{"compound": "IrBaGe(100)", "space_group": "P4/nmm, tetragonal", "system": "film 10.5 angstroms in thickness", "method": "r2SCAN+SOC", "remark": "doubtful: it includes the strain energy of another functional's geometry", "surface energy [J/m2]": 0.78}
{"compound": "Nb4AuZnC2", "space_group": "P-6m2", "system": "neutral C-on-Zn antisite, 32-atom cell, from the pure elements", "method": "PET-MAD-S 1.6 (machine-learned potential)", "formation energy [eV]": 2.64}
{"compound": "RhPt", "space_group": "P4/nmm", "system": "neutral Rh vacancy, 32-atom cell, Rh-rich", "method": "HSE06", "remark": "doubtful: it includes the strain energy of another functional's geometry", "formation energy [eV]": 1.40}
{"compound": "Cu3MgSr3", "space_group": "P21/m, monoclinic", "method": "r2SCAN+rVV10", "density of states within about 0.4 eV of the Fermi level [states/eV per atom]": 0.571}